compound, symmetry, theory, shear modulus [GPa], Young's modulus [GPa]
Ag₁₆Zn₈Sn₇MoTe₈S₂₄, No. 8, r2SCAN+rVV10, 16, 44
Ta₂NbPd₃, No. 51, r²SCAN, 83, 220
Dy5SnSe4, I4/m, r2SCAN+rVV10, 45, 114
Na₆Ni₃MnSb₂O₁₂, No. 3, r2SCAN+U, 71, 176
Nb₅Ru, No. 65, r²SCAN, 61, 166
Pd5InSi, P4/mmm, r²SCAN, 59, 157
ScHf₅N₆, No. 12, GGA-PBEsol, 174, 430
ordered Cs₀.₅Na₂.₅As, No. 156, r2SCAN+rVV10, 9, 23
LuNi2Ge2, I4/mmm, r2SCAN+rVV10, 53, 140
CrVO₃, No. 161, r2SCAN+U+rVV10, 106, 276
LiLaAuGe2, I-4m2, r²SCAN, 53, 132
WMo₇(P₂O₇)₈, No. 2, r2SCAN+U, 47, 112
C₃S₈, No. 2, r2SCAN+rVV10, 8, 20
CoIn₈V₇O₃₂, No. 42, r²SCAN, 41, 107
SrSnSb₂, No. 166, r2SCAN+rVV10, 13, 35
LaInO₃, No. 221, r²SCAN, 75, 196